DFT results

quartz (SiO2) (No. 154), Cr atom occupying a Si lattice site (CrSi), charge 0, spin 1, about C2 symmetry, nucleus: Cr with 4 O at 1.74 Å, part of the defect and with the most spin
functional: PBEsol on HSE06 geometries
remark: transition-metal guests' couplings missed their lab check; the orbital term is left out, and may be large
isotropic ⁵³Cr hyperfine coupling constant: 24.6 MHz
b(⁵³Cr) (hyperfine convention A∥ = a_iso + 2b): -0.42 MHz

polar orthorhombic (Pca21) ZrO2 with Ba on 3.12% of the cation sites and compensating vacancies on 1.56% of the O sites, (111) film at -2% biaxial strain, one quasi-random Zr31BaO63 cell
functional: r²SCAN+rVV10
ECN of Ba: 6.9
mean Ba bond length: 2.585 Å
ECN of Zr: 6.6
mean Zr bond length: 2.130 Å
ECN of O: 3.3
mean O bond length: 2.130 Å

F adlayer on the Si-terminated CoSi2(111) surface, lateral cell area: 1.12 nm²
functional: rev-vdW-DF2
remark: the surface itself rearranges; may be far too high, as forms that rebuild the surface were set aside
work function at a coverage of 16.1 per nm²: 7.03 eV
Bader net charge per adsorbed species (mean) at 16.1/nm²: -0.83 e
work function at a coverage of 17.0 per nm²: 7.05 eV
Bader net charge per adsorbed species (mean) at 17.0/nm²: -0.83 e

gas-phase dissociative ionization e⁻ + HiPr-fmd → iPr-fmd⁺ (rearranged) + H + 2 e⁻, parent molecule: N,N'-diisopropylformamidine
functional: r²SCAN-D4//ωB97X-D3(BJ)
0 K thermochemical limit for the reaction: 9.67 eV

low-density amorphous InGaZnO4 (4.75 g/cm³), O atom (bonded to 2 In and 1 Zn at 1.87 to 2.10 Å), no defects, quench #7
functional: r²SCAN with semicore states
remark: such values missed their lab check; a learned potential made the glass
NQCC C_Q for ¹⁷O: 4.70 MHz

the product complex of the gas-phase protolysis Ru(EtCp)(dmpd) + N2H4 → Ru(NH2NH)(EtCp) + Hdmpd, singlet; Hdmpd: 2,4-dimethyl-1,3-pentadiene, dmpd: 2,4-dimethylpentadienyl
functional: ωB97X-D3(BJ)
S_rel (298 K, 1 bar, separated reactants as zero): -174.7 J/(mol K)
Σq_Hirshfeld (atoms of reactant 1): -0.01 e

P_ad on free-standing ML 2H-MoTe2
functional: DFT-HSE06
remark: not checked against measurements
binding energy of the free neutral atom to the sheet (positive if bound): 0.42 eV

clean Co(0001) surface, reaction EtOH → OEt* + H* (by O-H scission; EtOH = ethanol), slab cell with a surface area of 0.84 nm²
functional: r²SCAN+rVV10
dTS(O–H) of the bond cleaved in the reaction: 1.47 Å
minimum possible magnitude of the transition state's imaginary frequency: 1087 cm⁻¹
ZPE correction to the transition-state energy, relative to the separated reactants: -0.21 eV

RhCl(PF3)2 on Rh(111)
functional: r²SCAN+rVV10//rev-vdW-DF2
remark: the same calculation in rev-vdW-DF2 missed its lab check; the slab's lower magnetic state isn't used
chemisorption or physisorption energy (negative if bound): -3.86 eV
formation energy referenced to solid Rh and gas-phase HCl, HF, PH3 and H2: -7.01 eV

monoclinic HfO2 (P21/c), Na on Hf's site, charge -3, no free-carrier scattering, 1e20 defects/cm³, axes a < b < c
functional: HSE06 (partly with r²SCAN force constants) + T-matrix and Boltzmann transport
remark: the same calculation in r2SCAN missed its lab check on dopants that give free carriers; the defect's scattering is probably a little low; the host's anharmonic force constants fit less well than usual
lattice contribution to the thermal conductivity parallel to a at 300 K: 10.6 W/m-K
lattice contribution to the thermal conductivity along [010] at 300 K: 11.4 W/m-K
lattice thermal conductivity perpendicular to the ab plane at 300 K: 9.17 W/m-K

InAs (F-43m) with Y on 6.25% of the In sites (1.1×10²¹ cm⁻³), periodic array of neutral dopants, at the undoped r2SCAN+rVV10 lattice, no spin-orbit coupling
functional: LAK on r²SCAN geometries
remark: not checked against measurements
M_rms·V_cell for dopant scattering of electrons (q = 1.03 Å⁻¹, states 1.19 eV from Ec): 96 eV Å³

gas-phase electron–CHF2Cl collision process yielding the CHFCl⁺ fragment ion, a neutral F atom and 2 free electrons
functional: ωB97M-V//ωB97X-D3(BJ)
0 K thermochemical limit for the reaction: 13.40 eV

an extra Co atom in amorphous HfSiO4, charge +1, mean over cells' lowest sites
functional: DFT-r2SCAN
remark: this method missed its lab check; a learned potential made the glass
shortest Co–X distance (X = any atom): 1.96 Å

gas-phase reaction CBr3 → CBr2 + Br
functional: r²SCAN-D4//PBE0-D3(BJ)
remark: the program warned about an electronic state
bond dissociation enthalpy at 298 K: 239.0 kJ mol⁻¹

alpha-GaN, B–F complex (BGa–FN), charge 0, atom: F with 1 B at 1.44 Å, part of the defect
functional: DFT-r2SCAN
net Bader charge on F in the ground state: -0.91 e

the gas-phase dissociative ionization e⁻ + GaH(NH2)2 → Ga(NH2)2⁺ + H + 2 e⁻
functional: B2GP-PLYP-D3(BJ)//ωB97X-D3(BJ)
remark: not checked against measurements
0 K thermochemical limit for the reaction: 10.08 eV